wurtzite AlN [P63mc], O on N's site next to Si on Al's site, charge -1, spin 1/2, about Cs symmetry, nucleus: N with 4 Al at 1.88 to 1.90 Å, 3.62 Å from the atom with the most spin, mean of 2 alike by PBEsol on HSE06 geometries → isotropic ¹⁴N hyperfine coupling a 17.2 MHz, axial ¹⁴N hyperfine coupling b (A∥ = a + 2b) 1.12 MHz, quadrupole coupling eQVzz/h of ¹⁴N -0.21 MHz, net spin on the atom (in its Voronoi cell) 0.032 electrons
ferroelectric orthorhombic hafnium oxide, complex formed by the hydrogen interstitial and zirconium incorporated on the hafnium sublattice (H_i–Zr_Hf), charge +1, C1 symmetry, local vibrational mode: the 2nd highest of 3, a bend or wag of H across its bond to O by DFT (r2SCAN) → share of the mode's kinetic energy (on the defect's H) 0.91, share of the mode's kinetic energy (on an O 0.97 Å from the defect's H) 0.05
non-crystalline Ta45Ti30N25, melt-quenched, atoms at rest by PBEsol + Kubo-Greenwood (remark: the same calculation in r2SCAN missed its lab check on glasses; a learned potential made the glass) → residual resistivity 180 μΩ cm
interfacial diffusion of Sn along the Ti-terminated Rh(111)–TiN(111) coincidence boundary, matched at 16:13 surface cells, rotated by 13.9°, TiN strained by -0.4% and -0.4% by RPBE (remark: the same calculation in r2SCAN missed its lab check; an idealized interface; metastable, as the host can rebuild around the defect) → activation energy including any defect formation (along [-101]) 2.90 eV, activation energy including any defect formation (along [1-21]) 2.90 eV, activation energy in the easiest direction minus the bulk's -0.26 eV, activation energy in the easiest direction minus the bulk's, plus the segregation energy -0.49 eV
isolated Au atom adsorbed on 1L-WSe2 at +3% biaxial strain by r²SCAN+rVV10 → distance to the nearest Se atom (at its lowest site) 2.52 Å, height above the clean surface's outermost atom (at its lowest site) 2.21 Å, Bader charge (at its lowest site) -0.13 e, magnitude of its Hirshfeld spin moment (at its lowest site) 0.61 μB
a free-standing (-111) film of 6 cation layers cut from monoclinic (P21/c) Hf0.5Zr0.5O2, Hf and Zr in alternate planes, with 2 H2O taken up on each face, doped with 1 La for Hf and 1 interstitial H per 44 Å² cell, dopants in the outermost cation layer at the face with the higher vacuum level before doping by PBEsol on r²SCAN+rVV10 geometries (remark: the same calculation in r2SCAN+rVV10 missed its lab check) → segregation energy from the film's middle (negative if favorable) -1.371 eV per La
4H-SiC(0001) with one OH on every top-layer Si atom, ordered monolayer of the silanetriol C2H8O3Si (O-H* + R-Si(OH)3 → O-Si(OH)2R* + H2O, R = ethyl), 4.07 molecules per nm², 1 per cell by rev-vdW-DF2 (remark: this kind of calculation missed its lab check; on the hexagonally stacked one of this polytype's two terraces; such changes were mostly too negative; the silanes aren't cross-linked; the uncoated slab has two close forms, which differ in work function) → change in work function on coating (the step in the vacuum level, with no band bending) -0.10 eV
amorphous SiO2 on amorphous InGaZnO4, Ga atom (bonded to 4 O at 1.81 to 2.05 Å and 1 Cl at 2.39 Å; bonded to the added Cl; 2.4 Å into the amorphous InGaZnO4 from the interface) at an O vacancy with added Cl (charge +1; 3.3 Å into the amorphous InGaZnO4 from the interface) in a stack by r²SCAN ΔSCF on HSE06 geometries (remark: atoms' shifts narrowly missed their lab check; one small model of the interface; includes a wider rearrangement of the stack) → core-level Ga 2p binding-energy shift (relative to the same atom without the defect) 0.58 eV
non-crystalline Ga-Zn oxide of metal composition Ga:Zn = 1:5, O atom (bonded to 1 Ga and 2 Zn; 3.36 Å from the defect) at an O vacancy (charge 0; the missing O was bonded to 4 Zn; nearest metals Zn at 1.5 Å, Zn at 1.8 Å, Zn at 1.9 Å, Zn at 2.5 Å and Zn at 3.3 Å) by LAK on r²SCAN geometries (remark: such values missed their lab check; a learned potential made the glass) → quadrupole coupling C_Q of ¹⁷O 5.52 MHz
polar orthorhombic (Pca21) HfO2 with C on 1.56% of the anion sites and compensating vacancies on 1.56% of the O sites, stress-free, Hf32CO62 cell, single domain, axis 1 the long one and 3 along the polarization as counted from fluorite by r²SCAN+rVV10 (remark: not checked against measurements) → elastic constant C11 393 GPa, elastic constant C22 427 GPa, elastic constant C33 424 GPa, elastic constant C23 141 GPa, elastic constant C13 121 GPa, elastic constant C12 154 GPa
B on Si's site near the interface of nitrided SiO2 on the polar faces of 4H-SiC, 3.7 Å into the 4H-SiC from interface 1, the Si face, (0001), of 4H-SiC against nitrided SiO2 by DFT (r2SCAN) (remark: one site in one model; the same calculation in HSE06 missed its lab check) → transition level above valence band of 4H-SiC (0/-1) 0.70 eV
wurtzite GaN with Ti replacing Ga at the 180° domain wall on (21-30), an IDB* with a kink every 2½ cells, whose step moves those kinks, charge +1, one defect per 87 Å² of wall by LDA on r²SCAN+rVV10 geometries (remark: not checked against measurements; uncorrected for its images' field, which can attract the wall) → binding energy to the wall (positive if they attract) 0.209 eV, size of its energy difference between the two domains 0.000 eV
baddeleyite (zirconia), lead incorporated on the zirconium sublattice (PbZr), charge -1, spin 1/2, about C1 symmetry, nucleus: O with 2 Zr at 2.03 to 2.06 Å and 1 Pb at 2.30 Å, 2.3 Å from the atom with the most spin by r²SCAN on HSE06 geometries (remark: this charge is never the stable one; the sign means little, as η is near 1) → quadrupole coupling eQVzz/h of ¹⁷O 0.86 MHz
ordered Hf0.5Zr0.5O2 [Pc], complex formed by a vacancy on the oxygen sublattice and tantalum incorporated on the hafnium sublattice (VO–TaHf), polar orthorhombic phase, Hf and Zr in alternate (001) planes, charge 0, spin 1/2, on the O site with 2 Hf and 2 Zr at a mean 2.19 Å, about C1 symmetry, nucleus: Hf with 7 O at 2.04 to 2.25 Å, 3.51 Å from the atom with the most spin by hybrid DFT (HSE06) → net spin on the atom (in its Voronoi cell) 0.003 electrons, net d spin on the atom (in its PAW sphere) 0.002 electrons
rock-salt magnesium oxide, complex formed by fluorine incorporated on the oxygen sublattice and boron incorporated on the magnesium sublattice (FO–BMg), charge -1, spin 1/2, about Cs symmetry, nucleus: O with 5 Mg at 1.95 to 2.05 Å, 2.82 Å from the atom with the most spin by DD-PBE0 on HSE06 geometries → isotropic ¹⁷O hyperfine coupling a -49.0 MHz, axial ¹⁷O hyperfine coupling b (A∥ = a + 2b) -5.59 MHz, quadrupole coupling eQVzz/h of ¹⁷O 1.91 MHz, net spin on the atom (in its Voronoi cell) 0.050 electrons
aqueous [Ru(C2H3O2)(OH)(H2O)4] complex, octahedral, singlet, ligand bound by 1 carboxyl O; ligand, in any protonation state: acetate by ωB97M-V/SMD//B3LYP-D4 with no outer waters → Wiberg bond order from Ru to the ligand's carboxyl O 0.35, Wiberg bond order from Ru to hydroxide 0.44, lowest Wiberg bond order from Ru to water 0.24, highest Wiberg bond order from Ru to water 0.28
O vacancy near the amorphous SiO2/β-Ga2O3(-201) interface, 5.1 Å into the amorphous SiO2 from interface 1, total charge 0, reaction: Si-Si + H2O → Si-OH + H-Si by r²SCAN+rVV10 (remark: one path at one site in one model; an end point may not be fully relaxed; not checked against measurements) → energy of the initial state relative to the neutral site alone and H2O in the gas -0.04 eV, energy of the transition state relative to the neutral site alone and H2O in the gas 1.21 eV
CoAl [Pm-3m], randomly placed Al atoms on Co sites, 11.8 per 100 lattice sites, or 24% of the Co sites, begun with parallel moments by DFT-PBEsol → root-mean-square displacement of the atoms from their lattice sites 0.14 Å, largest principal strain against the perfect crystal at equal volume (in any cell, uncertain by up to 2 points) 1.1 %
Si3N4/Si(111) interface, N atom (bonded to 1 H at 1.02 Å and 2 Si at 1.67 to 1.72 Å; 5.7 Å from the defect's centre; 1.5 Å into the amorphous Si3N4 from the interface) at an N vacancy (charge -1; 1.2 Å into the amorphous Si3N4 from the interface) in a stack by HSE06 ΔSCF (remark: atoms' shifts narrowly missed their lab check; one small model of the interface) → core-level N 1s binding-energy shift (relative to the mean line inside the amorphous Si3N4 without the defect) -0.18 eV
bare Ta(110), ordered monolayer of C6H6O (R-OH → RO* + ½ H2, R = phenyl), 3.72 molecules per nm², 2 per cell by r²SCAN+rVV10 on rev-vdW-DF2 geometries (remark: not checked against measurements) → work function of the uncoated surface 5.02 eV
(101) face of α-cristobalite SiO2 carrying 4.9 F per nm² and then 3.7 added HF per nm², recoil ejection of OSiF2(OH) from the surface, kick along the outward normal to the group OSiF2(OH) as a whole, which has 1 O-Si bond to the surface and whose O lies 2.60 Å below the highest atom, 1.63 nm² cell at 0 K, one trajectory after a recoil of 12.48 eV by r²SCAN molecular dynamics → magnetic moment within the OSiF2(OH)'s atomic spheres (at 152.47 fs) 0.19 μB, magnetic moment within the OSiF2(OH)'s atomic spheres (at 195.97 fs) 0.19 μB, magnetic moment within the OSiF2(OH)'s atomic spheres (at 248.18 fs) 0.59 μB
(0001) facet of LaF3, ligand transfer F* + SiHCl(CH3)2 → Cl* + SiHF(CH3)2, which hands Cl to a top La atom (originally bonded to 9 F), 1.33 nm² cell by r²SCAN+rVV10 (remark: not checked against measurements) → energy of the most strongly bound state found (relative to the separated reactants) -1.31 eV, reaction energy (from the most strongly bound state found to the separated products) 0.76 eV
free-standing wurtzite (P6_3mc) ZnO(0001) slab with 7 cation layers, 2×2 cell, with 2 × (OH⁻ added on the positive face and H⁺ added on the negative face), doped with 1 Mg for Zn per 36 Å² cell, dopants in the outermost cation layer at the polarization's positive face by LDA on r²SCAN+rVV10 geometries (remark: not checked against measurements) → solution energy (taking up rock-salt MgO and giving off wurtzite ZnO) -0.053 eV per Mg
amorphous InGaZnO_x (In/Ga/Zn molar ratio 3/2/1), Zn atom (bonded to 4 O; 2.04 Å from the defect) at an O vacancy with one H 3.5 Å away (charge -1; as H on metal; the missing O was bonded to 1 Ga and 3 Zn; the metals nearest to the vacant site are Zn at 1.5 Å, Ga at 1.7 Å, Zn at 2.0 Å, In at 3.3 Å and Ga at 3.5 Å) by DFT (r2SCAN) (remark: such values missed their lab check; a learned potential made the glass; metals trap two of the electrons, and in HSE06 such forms are almost never as stable as charge +1) → quadrupole coupling C_Q of ⁶⁷Zn -16.4 MHz, field-gradient asymmetry η 0.45
Si(110) covered with hydrogen except at the reacting site, band of the Ge-H stretch of GeH3 bonded to Ge (mixed with the Si-H stretch of SiH bonded to three Si; 2 modes per cell) at the reacting site after the step Ge2H6(g) → GeH3* + GeH3* (at two bonded surface atoms (bare Ge and bare Ge)), 1.3 nm² cell by DFT-PBEsol (remark: the product may have lower forms) → mean length of the stretching bonds 1.533 Å
non-crystalline In-Zn oxide of metal composition In:Zn = 1:5, Zn atom (neighbours O at 1.83, 1.89 and 1.94 Å; nearest metal Zn at 2.65 Å; 2.32 Å from the defect) at an O vacancy (charge +2; the missing O was bonded to 2 In and 2 Zn; nearest metals Zn at 2.3 Å, Zn at 2.4 Å, In at 2.4 Å, In at 2.7 Å and Zn at 2.9 Å) by DFT (r2SCAN) (remark: not checked against measurements; a learned potential made the glass; without the cell's charged background, about 0.2 eV higher per unit of positive charge; with the core hole its sign may differ) → initial-state Zn 1s binding-energy shift (relative to its element's mean in the defect-free film) 0.89 eV, initial-state Zn 1s binding-energy shift (relative to the same atom without the defect) 1.18 eV
surface decomposition of SiHF* to SiF* + H* on the Si termination of Mo5Si3(110) by rev-vdW-DF2 (remark: the barrier may be too low, as DFT didn't follow the whole path) → Si-H distance in the transition state (breaking bond) 1.92 Å, magnitude of the transition state's imaginary frequency (rigid slab) 315 cm-1, net Bader charge on the adsorbate in the transition state -0.30 e, zero-point correction to the forward barrier -0.06 eV
anatase cell of 16 TiO2 units with 1 Zn and 2 Ta occupying Ti positions, lowest arrangement found, stress-free, space group P-4m2 by r²SCAN+rVV10 (remark: not checked against measurements) → mean bond length of Ti 1.946 Å, effective coordination number of Ti 5.9, mean bond length of Zn 2.026 Å, effective coordination number of Zn 5.4, mean bond length of Ta 1.971 Å, effective coordination number of Ta 5.9
α-In2Se3-type In2S2Se monolayer ordered S-In-Se-In-S upward, relaxed from a polar start, fourfold metal below and sixfold above by HSE06 on r²SCAN+rVV10 geometries (remark: not checked against measurements; another form is lower than the polar one) → out-of-plane 2D polarization (positive upward) -13.40 pC/m, electrostatic potential step (vacuum above minus below) -1.513 V
bare Ru(0001), band of the C-O stretch of CO bonded to Ni and Ru (2 modes per cell) at the reacting site after the step Ni(CO)4 → Ni(CO)3* + CO*, 1.0 nm² cell by r²SCAN+rVV10 (remark: such values missed their lab check in r2SCAN+rVV10; the product may have lower forms) → harmonic wavenumber of the band's lowest mode 1902 cm-1, harmonic wavenumber of the band's highest mode 1916 cm-1
amorphous porous organosilicate (SiCOH) with a 2:3 molar ratio of methyl groups to silicon (Si27C18O45H54 structural model), reaction Si-O + CH3OH → Si-OCH3 + H-O of one molecule with one Si-O bond, at one 1.62 Å bond picked as typical, with the attacked Si bonded to 3 O and 1 C, and the leaving O to 2 Si at an angle of 150° to the bond by r²SCAN on r²SCAN+rVV10 geometries (remark: the same calculation in r2SCAN+rVV10 missed its lab check on reaction energies; the glass is a bond-switching model) → reaction energy (from the free gas and the empty glass, negative if favourable) 0.36 eV
(110) facet of CoF2, reaction Co* + F* + SiCl4(g) → CoCl* + SiFCl3(g) at a top Co atom (originally bonded to 5 F), 1.25 nm² cell by r²SCAN+rVV10 (remark: not checked against measurements) → reaction energy of the ligand's uptake -1.00 eV